DFT results

| Formula | Space group | System | Functional | Remark | Result |
|---|---|---|---|---|---|
| the gas-phase dissociation Hf(NMe2)3(OEt)⁺ → Hf(NMe2)2(OEt)⁺ + NMe2 | - | - | ωB97M-V//ωB97X-D3(BJ) | not checked against measurements | ΔE of dissociation at 0 K 2.51 eV |
| gas-phase reaction Pt(MeCp)Me3 + SiH4 → Pt(MeCp)HMe2 + SiH3Me | - | - | r2SCAN-D4//PBE0-D3(BJ) | not checked against measurements; oxidative addition wasn't searched | Δ‡H (one step, 298 K, from separated reactants) 140.7 kJ/mol |
| O2* → 2 O* on EtCp-precovered Ru(0001) (1.9 EtCp/nm²) | - | 1.59 nm² surface supercell | r2SCAN+rVV10//rev-vdW-DF2 | the same calculation in rev-vdW-DF2 missed its lab check on clean surfaces' barriers; no saddle, as the path falls straight to the products | ΔE from the separately adsorbed products to the top of the proposed path 3.66 eV |
| gas-phase reaction Cu(dmap)2 → Cu(CH3N(CH3)CH2CHO)(dmap) + CH3 | - | dmap: 1-dimethylamino-2-propoxide | ωB97M(2)//PBE0-D3(BJ) | not checked against measurements; a species has a lower, rearranged form | molar reaction enthalpy at 298 K 251.6 kJ/mol |
| a-InZnO (In:Zn = 1:1) | - | O atom (neighbours Zn at 2.08 Å (which has 4 O), In at 2.11 Å (5 O), In at 2.23 Å (6 O), In at 2.25 Å (5 O)), sample 2, generated by quenching, no defect introduced | r2SCAN ΔSCF | not checked against measurements; a learned potential made the glass | O 1s chemical shift in binding energy, referenced to the average of all O sites in the defect-free film 0.36 eV |
| the reaction H2O2* → OOH* + H* on Rh(111) | - | - | r2SCAN+rVV10//rev-vdW-DF2 | not checked against measurements; a bond is so stretched that an adsorbate may be little more than its pieces; the slab's lower magnetic state isn't used | reaction energy with each species adsorbed separately -0.25 eV |
| solid Zn(tmeda)(OAc)2 | - | molecular solid crystallizing in C2/c, primitive cell containing 2 formula units | rev-vdW-DF2 | - | ρ 1.513 g/cm^3; lattice parameter along the unique axis 7.221 Å |
| Ge-H oxidation of the Ge model cluster Ge(GeH3)F2-H by HO2⁻(aq) | - | stepwise oxidation mechanism, 3 additional explicit waters, etchant concentration 1 mol/L | LC-ωPBE-D3(BJ)/SMD//B3LYP-D4 | this method missed its lab check; no saddle was found, so a constrained structure stands in for it | Gibbs energy of activation Δ‡G for TS1 measured from the isolated reactants (formation of the Ge-O bond, 25 °C) 19.9 kJ/mol |
| thermal ALD of Al3Ti on Al-terminated Al3Ti(110) from Ti(CH3CH(CH3)O)4, then AlI3, then H2 | - | doses: 10 Pa for 2 s then 100 Pa for 10 s then 100 Pa for 10 s, with 5 s purges | a mean-field microkinetic model on RPBE//rev-vdW-DF2 (worse than guessing on published processes) | this model missed its lab check; the model has no sink for the precursor's carbon, so any that stays limits growth; saturation is unsure, as dense layers rebuild the surface; etching; that may be false, as this functional puts deposition too far uphill; the amount may depend on the film's assumed reach | net per-cycle Al growth at 300 °C -11 atoms/nm²; net per-cycle Ti growth at 300 °C -3.8 atoms/nm²; net per-cycle Al growth at 400 °C -11 atoms/nm²; net per-cycle Ti growth at 400 °C -3.8 atoms/nm² |
| zinc-blende GaSb | F-43m | point defect Sn_Ga, charge state +1 | DFT (PBEsol) | the host's gap nearly or wholly closes in this functional | stretching force constant between tin and each of its 4 nearest antimony atoms 5.6 eV/Å² |
| a-GaZnO (Ga:Zn = 1:5) | - | O atom (bonded to 1 Ga and 2 Zn; 2.80 Å from the defect) at an O vacancy holding one H (charge +1; as H on metal; the missing O was bonded to 4 Zn; nearest metals Zn at 1.7 Å, Zn at 2.1 Å, Zn at 2.7 Å, Zn at 2.7 Å and Ga at 3.2 Å) | HSE06 on r2SCAN geometries | such values missed their lab check; a learned potential made the glass | NQCC C_Q for ¹⁷O -3.39 MHz |
| gas-phase dissociative ionization e⁻ + SnCl4(OMe2) → SnCl4 + Me2O⁺ + 2 e⁻ | - | - | ωB97M-V//ωB97X-D3(BJ) | not checked against measurements | reaction threshold energy from thermochemistry at 0 K 10.13 eV |
| HfO2 glass | - | reaction Hf-O + CH3OH → Hf-OCH3 + H-O of one molecule with one Hf-O bond, one scissile bond of 2.4 Å picked for a low-energy TS, attacked Hf centre bearing 6 O, departing O bearing 4 Hf at 88°, 122° and 132° to the scissile bond | transition-state theory on r2SCAN+rVV10 | not checked against measurements; a learned potential made the glass; other bonds change too; the attacked bond doesn't fully break; no tunnelling or back reaction | log₁₀ A (pre-exponential factor A in s⁻¹, with zero-point correction, 25 °C) 14.4; log₁₀ A (pre-exponential factor A in s⁻¹, with zero-point correction, 400 °C) 13.6; log₁₀ A (pre-exponential factor A in s⁻¹, with zero-point correction, 900 °C) 13.4 |
| free-standing rs-AlN(110) (bulk space group Fm-3m, thickness of 9 cation layers) | - | pristine surface | r2SCAN+rVV10 | the same calculation in HSE06 missed its lab check; the k-mesh can miss a band edge | mean bulk-based ionization potential (IP) of the top and bottom surfaces 5.50 eV |
| a-InGaZnO4 (cooling rate 3 K/ps) | - | Ga atom (bonded to 5 O; 4.00 Å from the defect) at interstitial H (charge -1; as a hydroxyl; nearest metals Ga at 2.4 Å, Ga at 2.4 Å, In at 2.6 Å, In at 2.7 Å and In at 2.9 Å) | LAK on r2SCAN geometries | such values missed their lab check; a learned potential made the glass; metals trap two of the electrons, and in HSE06 such forms are almost never as stable as charge +1 | NQCC C_Q for Ga-71 -19.6 MHz |
| gas-phase dissociative ionization e⁻ + HfH(NMe2)2 → HfH(NMe2)⁺ + NMe2 + 2 e⁻ | - | - | r2SCAN-D4//ωB97X-D3(BJ) | not checked against measurements | reaction threshold energy from thermochemistry at 0 K 10.20 eV |
| Si2N2O | Cmc21 | C_N–v_O center, charge state -1 | DFT (r2SCAN) | such values missed their lab check | initial-state chemical shift of the nitrogen 1s binding energy, referenced to the perfect lattice, for the atom with the higher value of 2 distinct kinds lying 3.5 Å from the centre of the defect -0.38 eV; initial-state N 1s core-level shift (CLS) in binding energy vs. pristine bulk, mean over 2 atoms 3.8 Å from the defect centre -0.46 eV; initial-state O 1s core-level shift ΔEB with respect to the perfect crystal for the atom at 3.9 Å from the defect centre -0.83 eV; initial-state O 1s core-level shift ΔEB with respect to the perfect crystal for the atom at 4.0 Å from the defect centre -0.84 eV |
| Pd2Si | P-62m | freestanding 0.56-nm-thick (10-10)-oriented thin film, 7-atomic-layer slab, Pd-terminated on both sides, unrelaxed spacing of 0.34 Å to the subsurface Si layer | PBEsol on rescaled r2SCAN geometries | - | DOS at EF 0.281 states/(eV atom) |
| Nb | Im-3m | La solute atom at an Nb lattice site, coherent TB on (112),, with an in-plane translation away from the ideal structure | DFT (r2SCAN) | not checked against measurements | segregation energy at the site closest to the fault plane (negative = bound) -0.090 eV |
| amorphous Al2O3 with 7.2 OH per nm² | - | adsorbed atomic S, coverage 0.90 per nm² | r2SCAN on r2SCAN+rVV10 geometries | one small patch, and a learned potential made the glass; the surface is metastable, as it has a lower form; at best metastable, as a reacted form is lower | adsorbate-induced vacuum level shift relative to the adsorbate-free surface 0.39 eV |
| Si(100)-p(2×2) (clean, buckled dimers) | - | Ti atom (bonded to 4 O, and to 2 Si of the surface) of intact adsorbed Ti(OMe)4, coverage 0.85 × 10¹⁴ cm⁻² | r2SCAN ΔSCF on r2SCAN+rVV10 geometries | not checked against measurements; less sure for a transition metal in a compound | initial-state part of the Ti 2p3/2 shift (relative to Ti bonded to 4 O in gaseous Ti(OMe)4) 2.42 eV |
| lanthanum-doped tetragonal HfO2 (space group P42/nmc) with La on 6.25% of its cation sites and compensating vacancies on 1.56% of its O sites | - | zero stress, one Hf30La2O63 special quasirandom structure (SQS) | DFT-LDA | not checked against measurements; the tetragonal cell is distorted, and is tetragonal only on average | calculated E_gap (counting any defect levels) 4.2 eV |
| *H2O → *OH + *H over Pt(111) | - | - | RPBE//rev-vdW-DF2 | - | activation energy from the adsorbed reactant 1.00 eV; transition-state energy referenced to the vapor-phase reactant 1.01 eV |
| the gas-phase reaction ZrCl4(NH2Me) → ZrCl4 + MeNH2 | - | - | a collision-limit estimate on ωB97M(2)//PBE0-D3(BJ) | not checked against measurements | log10 of an upper bound on the high-pressure rate constant in s⁻¹ at 200 °C 5.9; log10 of an upper bound on the high-pressure rate constant in s⁻¹ at 300 °C 7.9; log10 of an upper bound on the high-pressure rate constant in s⁻¹ at 400 °C 9.4 |
| bixbyite In2O3 | Ia-3 | Cr on In's site, charge +1, spin 1, on the In site with 6 O at a mean 2.19 Å, about C2 symmetry, nucleus: Cr with 6 O at 1.90 to 2.12 Å, part of the defect and with the most spin | PBEsol on HSE06 geometries | not checked against measurements | CQ(⁵³Cr) 21.9 MHz |
| interstitial S inside the layer of free-standing Janus 2H-WSSe monolayer | - | - | dielectric-dependent range-separated hybrid r2SCAN | the same atoms are lower as another defect; such values missed their lab check | trap level Et − Ev (+2/+1) -0.15 eV; trap depth Ec − Et (+2/+1) 2.91 eV; ε(+2/+1) − E_vac -6.26 eV; trap level Et − Ev (+1/0) 0.73 eV; trap depth Ec − Et (+1/0) 2.04 eV; ε(+1/0) − E_vac -5.39 eV |
| Na2Si2O5 glass | - | reaction Si-O + H2O → Si-OH + H-O of one molecule with one Si-O bond, for one 1.58 Å bond taken as typical, with O (coordinated to 1 Si and 3 Na, at 92°, 108° and 132° to the bond) displaced from the attacked Si (4-fold coordinated by O) | rev-vdW-DF2 on r2SCAN+rVV10 geometries | not checked against measurements; a learned potential made the glass; other bonds change too; the search is unsure in glasses with a metal | reactant complex energy with respect to the isolated molecule and the empty glass 0.36 eV |
| Si at the Σ5 (001) twist grain boundary in bcc Mo | - | substituting for Mo, 2.01 solute atoms per nm² | DFT (r2SCAN) | - | minimum Si-Mo internuclear distance 2.51 Å; Si solute Bader net charge -0.60 e; normal expansion relative to the clean grain boundary -0.02 Å |
| the reaction CCC* → C2* + C* on Al-terminated γ-TiAl(110) | - | - | harmonic transition-state theory on RPBE//rev-vdW-DF2 | the surface itself rearranges; a much lower path may exist | log10(k1/s⁻¹), forward step, T = 200 °C -4.7; log10(k1/s⁻¹), forward step, T = 300 °C -1.5; log10(k1/s⁻¹), forward step, T = 400 °C 0.7; log₁₀(k_−1/s⁻¹), reverse step, per site with θ = 1 for each reacting adsorbate, T = 300 °C 2.7 |
| B32 LiZn | - | - | RPBE + Boltzmann transport with electron-phonon scattering | the same calculation in r2SCAN missed its lab check | electron-phonon resistivity ρe-ph at T = 295 K 8.87 μΩ-cm; phonon-limited electron mean free path at 295 K, calculated as ρλ divided by the phonon-limited resistivity 10.2 nm |
| a Zn vacancy with added H near the interface of amorphous HfO2 on amorphous InGaZn4O7 | - | 2.2 Å into the amorphous InGaZn4O7 from interface 1 | HISS | one site in one model; shallow levels aren't counted; the passivant doesn't stay bonded at the defect; the defect moves or rebonds away from this site; includes a wider rearrangement of the stack; its depth differs with its charge | energetically favored charge state with the Fermi level at the top of the valence band of amorphous InGaZn4O7 3 e; q at EF = E_CBM of amorphous InGaZn4O7 -1 e |
| alpha-quartz SiO2 | P3221 | Sc on Si's site | DFT (r2SCAN) | this charge state isn't settled | Bader charge on Sc for defect charge state q = +2 2.12 e; Bader charge on Sc for defect charge state q = -1 2.10 e |